{"compound": "GeNiSi", "system": "(110) film, about 8 Å thick, with Ti for the outermost Si", "method": "AM05", "work function [eV]": 3.82}
{"compound": "PtIrSi2(100) slab", "space_group": "Pmn2_1", "system": "7.1 Å film", "method": "revPBE", "remark": "doubtful: it includes the strain energy of another functional's geometry", "surface energy [J/m²]": 1.98}
{"compound": "Hf3SnS8", "space_group": "P-3m1", "method": "r2SCAN+D3(BJ)", "highest zone-centre vibration of the computed cell [cm⁻¹]": 338.2, "energy of mixing from HfS2 and SnS2 in the P-3m1 structure [meV/atom]": 46.26}
{"compound": "ScGe2SbSe5", "space_group": "P3m1", "system": "2D sheet, 1 layer", "method": "GLLB-SC", "theoretical smallest direct gap [eV]": 1.304}
{"compound": "ordered ZnS0.5Se0.5", "space_group": "Pmc2_1", "method": "PBEsol", "theoretical band gap [eV]": 1.42}
{"compound": "elpasolite Rb2NaFeF6", "system": "Ba_Rb, 1 in 8", "method": "PBEsol+U", "net spin moment of the cell [μB]": 19, "largest spin moment on one atom [μB]": 3.911}
{"compound": "SnGeO4", "space_group": "I41md", "method": "PBE0@PBE", "theoretical band gap [eV]": 3.57}
{"compound": "NbBiCl", "space_group": "P3m1", "method": "LDA", "remark": "doubtful: it includes the strain energy of another functional's geometry", "energy of formation [eV per atom]": -0.58}
{"compound": "BiSbSTe2", "space_group": "R3m", "system": "2D sheet, 2 layers", "method": "PBE+D3(BJ)", "remark": "doubtful", "ionization potential [eV]": 5.92}
{"compound": "ordered ZnS0.8Se0.2(11-20) slab", "space_group": "R3m", "system": "3.9 Å film", "method": "PW91", "theoretical smallest direct gap [eV]": 3.179}
{"compound": "Sc2Ta2GaAs(110) slab", "space_group": "F222", "system": "9.1 Å film", "method": "PET-OMAD-S (machine-learned potential)", "surface energy [J/m²]": 1.77}
{"compound": "TiTaSi4(110) slab", "space_group": "F222", "system": "8.3 Å film", "method": "PBEsol", "density of states within about 0.2 eV of the Fermi level [states/eV per atom]": 0.544}